Computed values

When MnFeHfGa2 (I-4m2) is calculated with PBEsol+DMFT, the largest long-lived d-shell local moment in the paramagnetic state is 2.686 μB and the max. instantaneous d moment is 3.076 μB. When CoV (#221) (+0.5% uniaxial strain parallel to [110]) is calculated with LAK, the average volume per atom is 13 Å3/atom. We ran GW (G0W0 from r2SCAN) on NaSnCl$_3$ (#1) (with the lattice vectors of AgSnCl$_3$) and found that its calculated direct band gap is 5.277 eV. When InSnTe (#166) is calculated with revPBE0 (remark: doubtful), the calculated band-gap energy is 0.7 eV.